{"compound": "Ga2SeS", "system": "sheet, two layers, parallel, S over Se", "method": "PBE+D3(BJ)", "interlayer binding energy Eb of the two sheets [J/m^2]": 0.192}
{"compound": "WSeTe", "system": "two-dimensional crystal, two layers, parallel, Te over W", "method": "PET-OMat-S+D3(BJ) (machine-learned potential)", "interlayer binding energy Eb of the two sheets [J/m^2]": 0.556}